First-principles data

| Compound | Symmetry | System | Functional | Result |
|---|---|---|---|---|
| tetragonal PbLaAuF₈ | I-4, No. 82 | - | r²SCAN | magnetic moment 0.00 μB per atom |
| cubic NaCaPtH₆ | F-43m, No. 216 | - | isotropic Eliashberg theory in r2SCAN | superconducting temperature by isotropic Eliashberg theory 1.3 K |
| tetragonal Zr₂SiAsPo₂ | P-4m2, No. 115 | - | r2SCAN+rVV10 | formation energy -0.81 eV per atom |
| layered LCO | - | temperature: 300 | r2SCAN+U | lattice thermal conductivity in its best direction at 300 K by the Boltzmann equation in r2SCAN+U 41.23 W/(m K); lattice thermal conductivity in r2SCAN+U at 300 K in the worst direction 8.49 W/(m K); ratio of the lattice thermal conductivity in r2SCAN+U at 300 K in the best direction to that in the worst 4.9; mean lattice thermal conductivity with one isotope of each element at 300 K by the Boltzmann equation in r2SCAN+U 30.75 W/(m K); mean width of the phonons, as a share of their frequency, in r2SCAN+U at 300 K 1.4 %; share of the lattice thermal conductivity that is tunnelling between modes at 300 K by the Boltzmann equation in r2SCAN+U 1 % |
| cubic RbAgTa₂O₆ | Fm-3m, No. 225 | - | r²SCAN | magnetic moment 0.00 μB per atom |
| Zn3Se2Br2 | P-4m2 | - | r2SCAN+rVV10 | exfoliation energy 13.6 meV/Å² |
| TbPdP | P63/mmc | - | r²SCAN | volume 18.9 Å³ per atom |
| WSCl4 | P-1 | - | HSE06 | calculated band gap 2.81 eV |